Simulation summary

[a collision-limit estimate on ωB97M(2)//PBE0-D3(BJ)] gas-phase reaction GeH2(NCMe) → GeH2 + MeCN, NCMe: acetonitrile (remark: not checked against measurements): upper limit of log10 k∞ (k∞ in s⁻¹) at 200 °C = 8.8, upper limit of log10 k∞ (k∞ in s⁻¹) at 300 °C = 10.0, upper limit of log10 k∞ (k∞ in s⁻¹) at 400 °C = 10.9
[a collision-limit estimate on CCSD(T)//PBE0-D3(BJ)] gas-phase reaction AsCl2Br → AsCl2 + Br (remark: not checked against measurements): upper limit of log10 k∞ (k∞ in s⁻¹) at 200 °C = -10.5, upper limit of log10 k∞ (k∞ in s⁻¹) at 300 °C = -5.8, upper limit of log10 k∞ (k∞ in s⁻¹) at 400 °C = -2.6
[a collision-limit estimate on PBE0-D3(BJ)] gas-phase reaction TaF4(OEt) → TaF3(OEt) + F (remark: not checked against measurements): upper limit of log10 k∞ (k∞ in s⁻¹) at 200 °C = -45.7, upper limit of log10 k∞ (k∞ in s⁻¹) at 300 °C = -34.7, upper limit of log10 k∞ (k∞ in s⁻¹) at 400 °C = -27.0
[a collision-limit estimate on ωB97M(2)//PBE0-D3(BJ)] the gas-phase reaction In(mmp)3 → In(mmp)2 + mmp, mmp: 1-methoxy-2-methyl-2-propoxo (remark: not checked against measurements): upper limit of log10 k∞ (k∞ in s⁻¹) at 200 °C = -19.3, upper limit of log10 k∞ (k∞ in s⁻¹) at 300 °C = -12.1, upper limit of log10 k∞ (k∞ in s⁻¹) at 400 °C = -7.1
[a collision-limit estimate on ωB97M-V//PBE0-D3(BJ)] the gas-phase reaction SiMe3Br → SiMe3 + Br (remark: not checked against measurements): upper limit of log10 k∞ (k∞ in s⁻¹) at 200 °C = -29.5, upper limit of log10 k∞ (k∞ in s⁻¹) at 300 °C = -21.4, upper limit of log10 k∞ (k∞ in s⁻¹) at 400 °C = -15.7
[a collision-limit estimate on ωB97M-V//PBE0-D3(BJ)] gas-phase reaction [Y(NCO)3]2 → 2 Y(NCO)3 (remark: not checked against measurements; the dimer is a loose pair): upper limit of log10 k∞ (k∞ in s⁻¹) at 200 °C = -7.1, upper limit of log10 k∞ (k∞ in s⁻¹) at 300 °C = -2.5, upper limit of log10 k∞ (k∞ in s⁻¹) at 400 °C = 0.6
[a collision-limit estimate on CCSD(T)//PBE0-D3(BJ)] gas-phase reaction CrO3 → CrO2 + O (remark: not checked against measurements; a large T1 diagnostic): upper limit of log10 k∞ (k∞ in s⁻¹) at 200 °C = -30.4, upper limit of log10 k∞ (k∞ in s⁻¹) at 300 °C = -22.0, upper limit of log10 k∞ (k∞ in s⁻¹) at 400 °C = -16.0
[a collision-limit estimate on r2SCAN-D4//PBE0-D3(BJ)] gas-phase reaction Sn(iPr)(NMe2)3 → Sn(NMe2)3 + iPr (remark: not checked against measurements): upper limit of log10 k∞ (k∞ in s⁻¹) at 200 °C = 1.0, upper limit of log10 k∞ (k∞ in s⁻¹) at 300 °C = 4.4, upper limit of log10 k∞ (k∞ in s⁻¹) at 400 °C = 6.8
[a collision-limit estimate on ωB97M-V//PBE0-D3(BJ)] gas-phase reaction AsCl2(OH) → AsCl2 + OH (remark: not checked against measurements): upper limit of log10 k∞ (k∞ in s⁻¹) at 200 °C = -21.0, upper limit of log10 k∞ (k∞ in s⁻¹) at 300 °C = -14.2, upper limit of log10 k∞ (k∞ in s⁻¹) at 400 °C = -9.5
[a collision-limit estimate on CCSD(T)//PBE0-D3(BJ)] the gas-phase reaction NbMe5 → NbMe4 + Me (remark: not checked against measurements): upper limit of log10 k∞ (k∞ in s⁻¹) at 200 °C = -3.0, upper limit of log10 k∞ (k∞ in s⁻¹) at 300 °C = 0.8, upper limit of log10 k∞ (k∞ in s⁻¹) at 400 °C = 3.5
[a collision-limit estimate on PBE0-D3(BJ)] gas-phase reaction ZrMe(OMe)3 → Zr(OMe)3 + Me (remark: not checked against measurements): upper limit of log10 k∞ (k∞ in s⁻¹) at 200 °C = -13.2, upper limit of log10 k∞ (k∞ in s⁻¹) at 300 °C = -7.6, upper limit of log10 k∞ (k∞ in s⁻¹) at 400 °C = -3.7
[a collision-limit estimate on r2SCAN-D4//PBE0-D3(BJ)] gas-phase reaction SiF2(OH)2 → SiF2(OH) + OH (remark: not checked against measurements): upper limit of log10 k∞ (k∞ in s⁻¹) at 200 °C = -42.6, upper limit of log10 k∞ (k∞ in s⁻¹) at 300 °C = -32.0, upper limit of log10 k∞ (k∞ in s⁻¹) at 400 °C = -24.6